Simulation summary

Task: estimate the PBEsol result for Cr incorporated on the Ag sublattice (Cr(Ag)) in silver zinc tin sulfide (space group No. 121) (25% Cr) (remark: doubtful: the moment doesn't fit the electron count, so bands are partly filled on this k-mesh).
Answer: total spin magnetic moment of the cell 4.543 Bohr magnetons and maximum site-projected spin moment 3.410 Bohr magnetons

Q: What does LDA give for Sb substituting for S in CsIrS2 (space group P63/mmc) (1 in 16) (remark: doubtful)?
A: The total spin magnetic moment of the cell is 0.246 Bohr magnetons and the maximum site-projected spin moment is 0.033 Bohr magnetons.

Q: What does PBEsol give for a neutral N monovacancy (V(N)) (site 2 of 3) in GaMg2MnN4 (space group No. 31) (32-atom cell)?
A: The total spin magnetic moment of the cell is 9 Bohr magnetons and the maximum site-projected spin moment is 2.064 Bohr magnetons.

Task: estimate the HSEsol result for Bi incorporated on the Te sublattice (Bi(Te)) in AsInTeZn (space group No. 160) (1 in 7) (remark: doubtful).
Answer: total spin magnetic moment of the cell 1.001 Bohr magnetons

Q: What does r2SCAN give for Ti incorporated on the Lu sublattice (Ti(Lu)) in KLi2LuSb2 (space group No. 164) (1 in 4) (remark: doubtful: the moment doesn't fit the electron count, so bands are partly filled on this k-mesh)?
A: The total spin magnetic moment of the cell is 1.149 Bohr magnetons and the maximum site-projected spin moment is 1.409 Bohr magnetons.

Q: What does r2SCAN give for P incorporated on the O sublattice (P(O)) (2-fold site) in indium vanadate-V (3.12% P)?
A: The total spin magnetic moment of the cell is 1 Bohr magnetons and the maximum site-projected spin moment is 0.686 Bohr magnetons.

Task: estimate the r2SCAN+rVV10 result for a neutral H monovacancy (V(H)) (site 2 of 3) in MnC6N6H8O2 (space group No. 12) (46-atom cell).
Answer: total spin magnetic moment of the cell 9 Bohr magnetons and maximum site-projected spin moment 4.377 Bohr magnetons

Task: estimate the optB86b-vdW result for Cd substituting for Hf in tetragonal SrHfO3 (space group I4/mcm) (1 in 6).
Answer: total spin magnetic moment of the cell 2 Bohr magnetons and maximum site-projected spin moment 0.289 Bohr magnetons

Task: estimate the HSE06 result for a neutral Al monovacancy (V(Al)) (site 4 of 5) in Al5As5InSb (space group No. 8) (36-atom cell) (remark: doubtful).
Answer: total spin magnetic moment of the cell 0.500 Bohr magnetons and maximum site-projected spin moment 0.112 Bohr magnetons

Q: What does LDA give for Pt incorporated on the Bi sublattice (Pt(Bi)) (site 2 of 2) in triclinic bismuth tantalate (1 in 4)?
A: The total spin magnetic moment of the cell is 0.998 Bohr magnetons and the maximum site-projected spin moment is 0.468 Bohr magnetons.

Q: What does AM05 give for Cr incorporated on the Sc sublattice (Cr(Sc)) in hexagonal delafossite CuO2Sc (25% Cr) (remark: doubtful: the cell isn't fully relaxed)?
A: The total spin magnetic moment of the cell is 0.424 Bohr magnetons and the maximum site-projected spin moment is 0.322 Bohr magnetons.

Task: estimate the PBEsol result for Nb substituting for Si in orthorhombic Ba2SiO4 (space group Pnma) (1 in 4).
Answer: total spin magnetic moment of the cell 1 Bohr magnetons

Task: estimate the r2SCAN result for Sr incorporated on the Lu sublattice (Sr(Lu)) in fergusonite lutetium niobate (space group No. 15) (1 in 4).
Answer: total spin magnetic moment of the cell 1 Bohr magnetons and maximum site-projected spin moment 0.116 Bohr magnetons

Task: estimate the PBEsol result for P incorporated on the Zn sublattice (P(Zn)) (4-fold site) in tetragonal zinc orthotitanate (1 in 8).
Answer: total spin magnetic moment of the cell 1 Bohr magnetons and maximum site-projected spin moment 0.278 Bohr magnetons

Task: estimate the r2SCAN result for C substituting for N (site 2 of 4) in Ga2Al5N7 (space group Imm2) (7.14% C).
Answer: total spin magnetic moment of the cell 1 Bohr magnetons and maximum site-projected spin moment 0.469 Bohr magnetons

Q: What does r2SCAN give for Co incorporated on the Nb sublattice (Co(Nb)) in L12 NbRu3 (1 in 8) (remark: doubtful)?
A: The total spin magnetic moment of the cell is 2.212 Bohr magnetons.

Task: estimate the r2SCAN+rVV10 result for Co incorporated on the Cu sublattice (Co(Cu)) (site 2 of 2) in BaCu3O4 (space group No. 65) (1 in 12).
Answer: total spin magnetic moment of the cell 6 Bohr magnetons and maximum site-projected spin moment 2.330 Bohr magnetons

Task: estimate the WC result for a neutral S antisite on the Au site (S(Au)) in AuNaO8S2 (space group No. 14) (48-atom cell).
Answer: total spin magnetic moment of the cell 1 Bohr magnetons and maximum site-projected spin moment 0.556 Bohr magnetons

Task: estimate the r2SCAN result for Bi incorporated on the Si sublattice (Bi(Si)) in naquite (iron monosilicide) (1 in 16) (remark: doubtful: the moment doesn't fit the electron count, so bands are partly filled on this k-mesh).
Answer: total spin magnetic moment of the cell 15.96 Bohr magnetons and maximum site-projected spin moment 1.424 Bohr magnetons

Q: What does r2SCAN+D3(BJ) give for O incorporated on the Cl sublattice (O(Cl)) (next to 1 Au) in AuCl6Cs2Cu (space group No. 139) (1 in 18)?
A: The total spin magnetic moment of the cell is 1 Bohr magnetons and the maximum site-projected spin moment is 0.507 Bohr magnetons.

Q: What does r2SCAN give for vanadium incorporated on the Cu sublattice in 3R-CuLaO2 (1 in 8)?
A: The total spin magnetic moment of the cell is 2 Bohr magnetons.

Q: What does optB88-vdW give for Cl incorporated on the O sublattice (Cl(O)) (3-fold site) in orthorhombic copper germanate (space group No. 51) (1 in 24) (remark: not the ground state; doubtful: the moment doesn't fit the electron count, so bands are partly filled on this k-mesh)?
A: The total spin magnetic moment of the cell is 4.275 Bohr magnetons and the maximum site-projected spin moment is 0.578 Bohr magnetons.

Q: What does TASK give for Cu incorporated on the Si sublattice (Cu(Si)) in 3C-silicon carbide (space group No. 216) (1 in 27) (remark: doubtful)?
A: The total spin magnetic moment of the cell is 1.075 Bohr magnetons and the maximum site-projected spin moment is 0.250 Bohr magnetons.

Q: What does PBEsol give for Ni incorporated on the Au sublattice (Ni(Au)) in Au2BiPd2 (space group No. 127) (1 in 12) (remark: doubtful)?
A: The total spin magnetic moment of the cell is 0.245 Bohr magnetons and the maximum site-projected spin moment is 0.195 Bohr magnetons.

Task: estimate the r2SCAN result for Li substituting for Sn in 2H-SnS2 (space group P-3m1) (11.1% Li) (remark: doubtful: the moment doesn't fit the electron count, so bands are partly filled on this k-mesh).
Answer: total spin magnetic moment of the cell 1.59 Bohr magnetons and maximum site-projected spin moment 0.171 Bohr magnetons

Q: What does PBEsol give for Mn incorporated on the Cu sublattice (Mn(Cu)) in Cu4SnSr (space group No. 216) (1 in 16) (remark: doubtful: the moment doesn't fit the electron count, so bands are partly filled on this k-mesh)?
A: The total spin magnetic moment of the cell is 4.223 Bohr magnetons and the maximum site-projected spin moment is 3.491 Bohr magnetons.

Task: estimate the mBEEF result for Mn substituting for Fe in LiFeSi2O6 (space group C2/c) (1 in 4) (remark: not the ground state).
Answer: total spin magnetic moment of the cell 19 Bohr magnetons and maximum site-projected spin moment 4.192 Bohr magnetons

Q: What does MS1 give for Bi incorporated on the Te sublattice (Bi(Te)) (site 2 of 3) in K2Sb2SeTe3 (space group No. 1) (1 in 12)?
A: The total spin magnetic moment of the cell is 1.002 Bohr magnetons and the maximum site-projected spin moment is 0.329 Bohr magnetons.

Task: estimate the LDA result for Pb substituting for Na in Rb2Na2ThO4 (space group C2/m) (1 in 6) (remark: doubtful: the run may have ended in a false, metastable or unconverged electronic or spin state).
Answer: total spin magnetic moment of the cell 0.002 Bohr magnetons and maximum site-projected spin moment 0.000 Bohr magnetons

Q: What does HLE16 give for a neutral Sr vacancy (site 2 of 2) in NaSr2LaS4 (space group P2/m) (32-atom cell)?
A: The total spin magnetic moment of the cell is 2.001 Bohr magnetons and the maximum site-projected spin moment is 0.324 Bohr magnetons.

Task: estimate the vdW-DF-C09 result for Fe incorporated on the Cr sublattice (Fe(Cr)) in BaCrS2 (space group No. 129) (1 in 8).
Answer: total spin magnetic moment of the cell 0.000 Bohr magnetons and maximum site-projected spin moment 3.571 Bohr magnetons

Q: What does LDA+U give for Ga incorporated on the Pb sublattice (Ga(Pb)) in tetragonal lead titanium oxide (space group No. 99) (25% Ga)?
A: The total spin magnetic moment of the cell is 0.985 Bohr magnetons and the maximum site-projected spin moment is 0.495 Bohr magnetons.